First-principles data

[PBEsol + a Boltzmann size-effect model] IrO2 [P42/mnm], averaged over orientations, single crystal with fully diffuse surfaces (remark: not checked against measurements; its bulk resistivity comes from a calculation that missed its lab check): electrical resistivity at T = 295 K for a square cross-section interconnect line with 5 nm width = 32.1 uOhm cm, electrical resistivity at T = 295 K for a square cross-section interconnect line with 10 nm width = 20.2 uOhm cm, electrical resistivity at T = 295 K for a square cross-section interconnect line with 20 nm width = 14.0 uOhm cm, electrical resistivity at T = 295 K for a square cross-section interconnect line with 50 nm width = 10.4 uOhm cm
[HSE06-D3(BJ)//r²SCAN+rVV10] Cl/Si(100)-(2×1) at one Cl per dimer atom, reaction Cl* + PH2(tBu) → PH(tBu)* + HCl (PH2(tBu) = (tert-butyl)phosphine), in-plane cell area 1.18 nm² (remark: r2SCAN+rVV10 missed its lab check on barriers; a higher saddle may lie on the way; the saddle may be that of another motion): activation barrier from the adsorbed state = 0.99 eV, apparent barrier (transition state vs. separated reactants) = 0.67 eV
[ωB97X-D3(BJ)] gaseous TiCp2Cl2⁺, doublet, cation of: dichlorobis(cyclopentadienyl)titanium: distance from the Ti centre to the nearest ligand C atom = 2.370 Å, largest Ti–C separation between centre and ligand = 2.419 Å, central atom–ligand distance d(Ti–Cl) = 2.229 Å, Cl–Ti–Cl valence angle = 96 °, smallest angle between the Ti–Cl and Ti–Cp vectors = 108 °, max ∠(Cl–Ti–Cp) = 109 °
[r²SCAN] GaSb [F-43m], inclusion of four hexagonally stacked layers on (111), both faces together: expansion normal to the fault plane = 0.067 Å, fault-induced potential step ΔV (electron potential energy), crossing towards the cation face = -0.036 eV
[DD-PBE0] an O vacancy in amorphous In-Zn oxide (In:Zn = 1:2), 156-atom sample no. 4, Fermi level at the conduction band minimum, against ½O2 (remark: a learned potential made the glass; not checked against measurements): min. E_f over sites (charge state +2) = 1.99 eV, min. E_f over sites (charge state 0) = 2.48 eV
[HISS] an O vacancy in amorphous In-Ga-Zn oxide (In:Ga:Zn = 4:1:1), 174-atom sample no. 1, Fermi level at the conduction band minimum, against ½O2 (remark: a learned potential made the glass; not checked against measurements; the highest saddle's energy is only estimated): formation plus migration energy for long-range diffusion, from the lowest-energy site, charge state +2 = 3.61 eV
[transition-state theory on PBE0-D3(BJ)] gas-phase reaction HfCl3(NiPr2) → HfHCl3 + iPrN=CMe2 (remark: not checked against measurements; the saddle lies below the separated products): log10 of the first-order rate coefficient at the high-pressure limit, in s⁻¹, at 200 °C = -5.8, log10 of the first-order rate coefficient at the high-pressure limit, in s⁻¹, at 300 °C = -2.4, log10 of the first-order rate coefficient at the high-pressure limit, in s⁻¹, at 400 °C = 0.0
[HSE06 at r²SCAN's lattice] zinc oxide, substitutional C impurity at the O site (C_O), charge 0, Cs symmetry, local vibrational mode: the only one (remark: its lab check passed, but had no case like this; may lie within the host's longitudinal optical band): harmonic frequency calculated in the 72-atom host supercell with one k-point = 589 1/cm
[r²SCAN+rVV10] zinc blende AlN with Lu on 16.7% of the cation sites, stress-free, one quasi-random Al40Lu8N48 cell: average Bader charge of Al = 2.48 e, average Bader charge of Lu = 1.90 e, average Bader charge of N = -2.39 e
[r²SCAN+rVV10] BH3 on clean Ir(111), molecular adsorption, coverage 0.98 nm⁻² (remark: this method missed its lab check; counts from the monomer, though the vapour can be largely dimers; at best metastable, as a reacted form is lower in r2SCAN+rVV10): E_slab+ads − E_slab − E_ads,free = -2.95 eV
[ωB97M-V without VV10//ωB97X-D3(BJ)] gaseous Te(OH)(OEt), name: ethoxo(hydroxo)tellurium: permanent dipole moment (PDM) = 0.38 D
[RPBE//rev-vdW-DF2] Cl loss from SiBr2Cl* to give SiBr2* and Cl* on the Si-terminated (210) facet of TiSi (axis convention b < c < a): forward barrier E_a,fwd, referenced to the adsorbed reactant = 0.18 eV